(001) slab in vacuum with 6 cation layers cleaved from bulk θ-Al₂O₃ (space group C2/m), 2×1 slab supercell, top and bottom each binding 1 NH₃ per 34 Å² cell, (hkl) in the 11.8 × 2.9 × 5.6 Å setting
functional: one-shot HSE06 on r2SCAN+rVV10 orbitals and geometries
remark: not checked against measurements; sensitive to the arrangement of H; the k-mesh can miss a band edge
mean IE of the two faces: 7.47 eV
E_vac − E_CBM averaged over both faces: 2.07 eV
theoretical bandgap energy (counting any surface states): 5.39 eV